crystal, system, functional, remark, result
aqueous cleavage of the B-N bond of B(OH)2-NHBH2 (a cluster model of boron nitride) by water (helped by H3PO4), "microsolvated by 3 extra waters, 1 mol/L etchant, associative route", ωB97M-V/C-PCM//B3LYP-D4, this method missed its lab check, largest free energy barrier at 25 °C measured from the reactants or any preceding minimum 88.2 kJ mol⁻¹; log10 of the per-bond transition state theory rate in s⁻¹ at 25 °C in 1 M etchant -2.7
"aqueous cleavage of the Si-Si bond of SiH-Si at a corner of a ten-atom cage cut from silicon and capped with H, as on a (111) face (a cluster model of silicon) by F⁻", "1 M etchant, 3 more waters treated explicitly, associative channel, distinct from the lowest-lying path found", PBE0-D3(BJ)/SMD//B3LYP-D4, "this method missed its lab check; rough, as a constrained structure stands in for a saddle", largest free energy barrier at 25 °C measured from the reactants or any preceding minimum 122.1 kJ mol⁻¹
Si-O bond breaking by HF2⁻(aq) in SiO2 modeled as a Si(OH)F2-OSiH3 cluster, "microsolvated by 2 extra waters, 1 mol/L etchant, associative route", PBE0-D3(BJ)/SMD//B3LYP-D4, this method missed its lab check, largest free energy barrier at 25 °C measured from the reactants or any preceding minimum 40.3 kJ mol⁻¹; log10 of the per-bond transition state theory rate in s⁻¹ at 25 °C in 1 M etchant 5.7
"aqueous Si(OH)3-CH2SiH3 + HF2⁻ reaction (Si-C bond broken, SiC or SiCO cluster model)", "3 further explicit waters, etchant at 1 mol/L, an alternative to the lowest path found, dissociative path", ωB97M-V/C-PCM//B3LYP-D4, this method missed its lab check, largest free energy barrier at 25 °C measured from the reactants or any preceding minimum 176.5 kJ mol⁻¹
NH3-assisted H2O2 oxidation of the Si-Si bond of the Si model cluster Si(SiH3)2(OH)-SiH3 in aqueous solution, "microsolvated by 3 additional waters, 1 M etchant with its components preassociated, oxidation via a stepwise route", ωB97M-V/C-PCM//B3LYP-D4, this method missed its lab check, largest free energy barrier at 25 °C measured from the reactants or any preceding minimum 57.9 kJ mol⁻¹; decadic logarithm of the Eyring–Polanyi rate per bond in s⁻¹ at 25 °C with the pre-formed etchant complex at 1 mol dm⁻³ 2.6
aqueous Ga-O scission with the HF/H3O⁺ pair as the etchant (Ga(OH)F(H2O)-OGa(OH)2(H2O) cluster for Ga2O3), "explicit solvation by 3 further H2O, 1 mol/L etchant with its constituents already together, a pathway other than the lowest identified, initiated by coordination of the new group to the metal", PBE0-D3(BJ)/SMD//B3LYP-D4, "this method missed its lab check; the metal has fewer neighbors than in many solids, so may react far more easily than its film; the metal may hold too few waters; ωB97M-V's barriers on metals are below measured ones; forms with a further bridge, which can be much lower, were left out", largest free energy barrier at 25 °C measured from the reactants or any preceding minimum 45.2 kJ mol⁻¹
the aqueous cleavage of the Si-O bond of Si(C3H7)(OH)2-OSiH3 (a cluster model of a low-k film or a silane's monolayer) by water (helped by H3PO4), "3 further explicit waters, etchant at 1 mol/L, associative path", LC-ωPBE-D3(BJ)/SMD//B3LYP-D4, this method missed its lab check, largest free energy barrier at 25 °C measured from the reactants or any preceding minimum 90.0 kJ mol⁻¹; log10 of the per-bond transition state theory rate in s⁻¹ at 25 °C in 1 M etchant -3.0
aqueous cleavage of the Si-Si bond of SiH-Si across the dimer of a nine-atom cage cut from Si(100) and capped with H (a cluster model of silicon) by water, "pure water, 3 explicit water molecules added, direct reaction, no adduct formed", LC-ωPBE-D3(BJ)/SMD//B3LYP-D4, this method missed its lab check, largest free energy barrier at 25 °C measured from the reactants or any preceding minimum 105.9 kJ mol⁻¹; log10 of the pseudo-first-order Eyring rate constant per bond in s⁻¹ at 25 °C in pure water -5.8
aqueous Si–C hydrolysis by H2O in SiC or SiCO modeled as a Si(OH)F2-CH2SiH3 cluster, "neat H₂O, associative path, 3 added explicit H₂O", PBE0-D3(BJ)/SMD//B3LYP-D4, this method missed its lab check, largest free energy barrier at 25 °C measured from the reactants or any preceding minimum 158.8 kJ mol⁻¹; log10 of the pseudo-first-order Eyring rate constant per bond in s⁻¹ at 25 °C in pure water -15.0
Ge–H oxidation in Ge(GeH3)2(SiH3)–H (SiGe cluster model) by H2O2(aq), "3 additional explicit water molecules, 1 M etchant, single-step oxidation", LC-ωPBE-D3(BJ)/SMD//B3LYP-D4, "this method missed its lab check; B3LYP-D4 and ωB97M-V disagree, so the saddle may be misplaced; ωB97M-V's barriers for Ge and SiGe are far above those from measured etch rates", largest free energy barrier at 25 °C measured from the reactants or any preceding minimum 178.1 kJ mol⁻¹; log10 of the per-bond transition state theory rate in s⁻¹ at 25 °C in 1 M etchant -18.4
acidic hydrolysis of the SiC or SiCO cluster model Si(OH)3-CH2SiH3 at its Si–C bond by H3O⁺ in the aqueous phase, "no further explicit waters, etchant at 1 mol/L, direct path with no adduct", PBE0-D3(BJ)/SMD//B3LYP-D4, "this method missed its lab check; with so few waters the separated reactants lie too high, so the etchant seems too reactive", largest free energy barrier at 25 °C measured from the reactants or any preceding minimum 120.1 kJ mol⁻¹; log10 of the per-bond transition state theory rate in s⁻¹ at 25 °C in 1 M etchant -8.3
Si–N bond rupture upon HF attack on the silicon nitride model compound Si(NHSiH3)(NH2)2-NHSiH3 in aqueous media, "1 M etchant, 3 more waters treated explicitly, associative channel, distinct from the lowest-lying path found", r²SCAN-D4/SMD//B3LYP-D4, this method missed its lab check; ωB97M-V's Si-N barriers are far below those from measured etch rates, largest free energy barrier at 25 °C measured from the reactants or any preceding minimum 58.1 kJ mol⁻¹
cleavage of the Si–O bond by HCl in water for the Si(OSiH3)3-OH cluster model of SiO2, "associative alternative to the most favorable pathway found, 1 M etchant as a preformed complex, 3 added explicit waters", ωB97M-V/C-PCM//B3LYP-D4, this method missed its lab check, largest free energy barrier at 25 °C measured from the reactants or any preceding minimum 80.5 kJ mol⁻¹
Ge-Ge bond cleavage in GeH(GeH3)(OH)-GeH3 (a cluster model of germanium) by HF2⁻ in aqueous solution, "1 M etchant, 3 more waters treated explicitly, associative channel, distinct from the lowest-lying path found", LC-ωPBE-D3(BJ)/SMD//B3LYP-D4, "this method missed its lab check; rough, as a constrained structure stands in for a saddle; ωB97M-V's barriers for Ge and SiGe are far above those from measured etch rates", largest free energy barrier at 25 °C measured from the reactants or any preceding minimum 142.9 kJ mol⁻¹
hydrolytic cleavage of the Si–H bond in SiF3-H in liquid water, "extra explicit H2O: 3, medium: pure water, path: associative, not the lowest found", PBE0-D3(BJ)/SMD//B3LYP-D4, "this method missed its lab check; rough, as a constrained structure stands in for a saddle", largest free energy barrier at 25 °C measured from the reactants or any preceding minimum 59.1 kJ mol⁻¹
Si–N bond rupture upon H3PO4 attack on the silicon nitride model compound Si(NH2)3-NH2 in aqueous media, "1 M etchant, 3 more waters treated explicitly, associative channel, distinct from the lowest-lying path found", DLPNO-CCSD(T)/CBS//B3LYP-D4 plus ωB97M-V/SMD solvation, this method missed its lab check; ωB97M-V's Si-N barriers are far below those from measured etch rates, largest free energy barrier at 25 °C measured from the reactants or any preceding minimum 47.8 kJ mol⁻¹